Computed values

[r2SCAN with spin-orbit coupling in second variation] Ba3FeO4 [P6_3/m]: magnetocrystalline anisotropy constant K (r2SCAN) = -0.74 MJ/m³, magnetocrystalline anisotropy energy per magnetic atom (r2SCAN) = -0.724 meV, orbital contribution μ_L to the moment of the most magnetic atom in r²SCAN = 0.035 μB